First-principles data

HgFeC4N4S4 (I-4) | DFT-PBEsol | magnetic moment per atom 0.29 μB/atom
HTT La2NiO4, +4.5% uniaxial strain along [001] | rMS-RPBEl (remark: not the ground state) | magnetic moment per atom 0.26 μB/atom
Cl3 V1 (R-3) | DFT (LDA) | magnetic moment per atom 0.50 μB/atom
Zr2PdMn3Al2 (P3m1) | SOGGA | magnetic moment per atom 0.95 μB/atom
Ag1 Cr1 Pd2 (P4/mmm), at 4 GPa | DFT-PBEsol | magnetic moment per atom 0.84 μB/atom
Cu4 O3 (I41/amd) | MS-B86bl | magnetic moment per atom 0.28 μB/atom
As2 Fe3 O8 (P-1) | SCAN+rVV10 | magnetic moment per atom 0.92 μB/atom
Cu1 F8 Ni2 Sr1 (Cmmm) | DFT-PBEsol (remark: doubtful: two programs disagree under PBEsol) | magnetic moment per atom 0.35 μB/atom